{"compound": "Cs2GeBr3Cl2I", "space_group": "Cm, monoclinic", "method": "PBEsol", "hole effective mass mh* harmonically averaged over directions [m_0]": 0.745, "G_Hill [GPa]": 6.11, "E_VRH [GPa]": 15.48, "maximum zone-centre phonon frequency ω_max of the modelled cell [cm⁻¹]": 290.1, "enthalpy of mixing ΔH_mix from the I4mm end members Cs2GeCl5I and Cs2GeBr5I [meV atom⁻¹]": 2.476, "VRH Poisson's ratio": 0.267}
{"compound": "Sr3CaS2Cl4", "space_group": "Pm", "method": "rVV10", "hole effective mass mh* harmonically averaged over directions [m_0]": 1.111, "G_Hill [GPa]": 13.12, "E_VRH [GPa]": 33.51, "maximum zone-centre phonon frequency ω_max of the modelled cell [cm⁻¹]": 246.4, "enthalpy of mixing ΔH_mix from the R-3m end members Ca2SCl2 and Sr2SCl2 [meV atom⁻¹]": 6.161, "VRH Poisson's ratio": 0.278}
{"compound": "Cs3Ag2Cl3Br2", "space_group": "I4/mmm, tetragonal", "method": "mTASK", "hole effective mass mh* harmonically averaged over directions [m_0]": 1.134}
{"compound": "BeAg2SnS4", "space_group": "I-4", "method": "MS0", "remark": "doubtful", "hole effective mass mh* harmonically averaged over directions [m_0]": 0.724}
{"compound": "Cs4Au2Cu2TeSe2S", "space_group": "P1, triclinic", "method": "LDA", "remark": "doubtful", "hole effective mass mh* harmonically averaged over directions [m_0]": 0.455}
{"compound": "Cs3RbSc4S8 (cesium rubidium scandium sulfide)", "space_group": "R3m, rhombohedral", "method": "r2SCAN+rVV10", "remark": "doubtful", "hole effective mass mh* harmonically averaged over directions [m_0]": 0.589}
{"compound": "Ra2Na3AgSi2S8", "space_group": "P2, monoclinic", "method": "r²SCAN", "hole effective mass mh* harmonically averaged over directions [m_0]": 1.279, "median optical excitation energy [eV]": 7.067, "enthalpy of mixing ΔH_mix from the I222 end members RaAg2SiS4 and RaNa2SiS4 [meV atom⁻¹]": 1.125}
{"compound": "Al4AsSb3", "space_group": "P3m1", "method": "r²SCAN", "hole effective mass mh* harmonically averaged over directions [m_0]": 0.255}
{"compound": "Cs3RbBa4As2Sb2", "space_group": "I4mm", "method": "LDA", "remark": "doubtful", "hole effective mass mh* harmonically averaged over directions [m_0]": 1.097}
{"compound": "RbCrSe2", "space_group": "P-3m1", "method": "rSCAN", "hole effective mass mh* harmonically averaged over directions [m_0]": 0.703, "highest spin moment of any atom [Bohr magnetons]": 3.205}
{"compound": "KRbCdSiS4", "space_group": "I222, orthorhombic", "method": "r²SCAN", "remark": "doubtful", "hole effective mass mh* harmonically averaged over directions [m_0]": 1.918}
{"compound": "Na2TlPS4", "space_group": "I-42m, tetragonal", "method": "PBEsol", "remark": "doubtful", "hole effective mass mh* harmonically averaged over directions [m_0]": 0.728}
{"compound": "KCdFBrCl", "space_group": "Pm", "method": "r²SCAN", "remark": "doubtful", "hole effective mass mh* harmonically averaged over directions [m_0]": 1.287}
{"compound": "Sc4CuAg3O8 (scandium copper silver oxide)", "space_group": "R-3m, rhombohedral", "method": "r²SCAN", "hole effective mass mh* harmonically averaged over directions [m_0]": 0.947, "enthalpy of mixing ΔH_mix from the R-3m end members ScCuO2 and ScAgO2 [meV atom⁻¹]": 12.22}
{"compound": "ScAsO3", "space_group": "R3m, rhombohedral", "method": "r²SCAN", "hole effective mass mh* harmonically averaged over directions [m_0]": 1.863, "G_Hill [GPa]": 32.74, "E_VRH [GPa]": 87.91, "elastic tensor component C11 [GPa]": 188.0, "elastic tensor component C12 [GPa]": 107.8, "elastic tensor component C13 [GPa]": 57.00}
{"compound": "Pb4SnSe2Te3", "space_group": "Cm, monoclinic", "method": "r2SCAN+rVV10", "hole effective mass mh* harmonically averaged over directions [m_0]": 0.158}
{"compound": "Mg2Zn2CdO5 (magnesium zinc cadmium oxide)", "space_group": "Imm2, orthorhombic", "method": "PBEsol", "remark": "doubtful", "hole effective mass mh* harmonically averaged over directions [m_0]": 0.673}
{"compound": "Cs4Rb4TeSe3", "space_group": "I4mm, tetragonal", "method": "PBEsol", "remark": "doubtful", "hole effective mass mh* harmonically averaged over directions [m_0]": 2.195}
{"compound": "RbLiWO4 (rubidium lithium tungsten oxide)", "space_group": "I-4, tetragonal", "method": "SG4", "remark": "doubtful", "hole effective mass mh* harmonically averaged over directions [m_0]": 4.602}
{"compound": "BSe", "space_group": "P-3m1, trigonal", "system": "freestanding sheet, 3 layers", "method": "LDA", "hole effective mass mh* harmonically averaged over directions [m_0]": 2.680}
{"compound": "Bi5SbS3Te6", "space_group": "Cm, monoclinic", "method": "rVV10", "hole effective mass mh* harmonically averaged over directions [m_0]": 0.292}
{"compound": "Bi3SbO2S4", "space_group": "Cm, monoclinic", "method": "PBEsol", "hole effective mass mh* harmonically averaged over directions [m_0]": 1.975, "enthalpy of mixing ΔH_mix from the C2/m end members Bi2OS2 and Sb2OS2 [meV atom⁻¹]": 16.36}
{"compound": "LiCN4H2O", "space_group": "P-1, triclinic", "system": "freestanding sheet, 2 layers", "method": "r2SCAN+D4", "remark": "doubtful", "hole effective mass mh* harmonically averaged over directions [m_0]": 7.901}
{"compound": "Li4Si2TeSe4S", "space_group": "Cm, monoclinic", "method": "HSE06", "hole effective mass mh* harmonically averaged over directions [m_0]": 1.212, "enthalpy of mixing ΔH_mix from the Cmc21 end members Li2SiSe2S and Li2SiTeSe2 [meV atom⁻¹]": 11.12}
{"compound": "YSI", "space_group": "Pmmn, orthorhombic", "system": "freestanding sheet, 2 layers", "method": "r2SCAN+D3(BJ)", "hole effective mass mh* harmonically averaged over directions [m_0]": 0.457}
{"compound": "Cu2SnCl6 (copper tin chloride)", "space_group": "R-3, rhombohedral", "method": "rVV10", "remark": "doubtful: the gap is so narrow that the bands may be inverted", "hole effective mass mh* harmonically averaged over directions [m_0]": 3.505}
{"compound": "YTlGeBr6", "space_group": "P312, trigonal", "method": "PBEsol", "hole effective mass mh* harmonically averaged over directions [m_0]": 1.715, "G_Hill [GPa]": 5.66, "E_VRH [GPa]": 15.16, "elastic tensor component C11 [GPa]": 31.66, "elastic tensor component C12 [GPa]": 19.13}
{"compound": "MgAlInTe4 (magnesium aluminum indium telluride)", "space_group": "Ama2, orthorhombic", "method": "PBEsol", "hole effective mass mh* harmonically averaged over directions [m_0]": 0.307, "enthalpy of mixing ΔH_mix from the Ama2 end members MgAl2Te4 and MgIn2Te4 [meV atom⁻¹]": 4.053}
{"compound": "ZrSe2 (zirconium selenide)", "space_group": "P63mc, hexagonal", "system": "freestanding sheet, 3 layers", "method": "r2SCAN+D3(BJ)", "hole effective mass mh* harmonically averaged over directions [m_0]": 0.204}
{"compound": "GaAlSe3 (gallium aluminum selenide)", "space_group": "C2/m, monoclinic", "system": "freestanding sheet, 2 layers", "method": "GAM", "hole effective mass mh* harmonically averaged over directions [m_0]": 2.712}
{"compound": "HfGe6C7", "space_group": "Imm2", "method": "r²SCAN", "hole effective mass mh* harmonically averaged over directions [m_0]": 0.433}
{"compound": "Rb2InBiBr4Cl2", "space_group": "P1", "method": "HLE16", "hole effective mass mh* harmonically averaged over directions [m_0]": 0.415}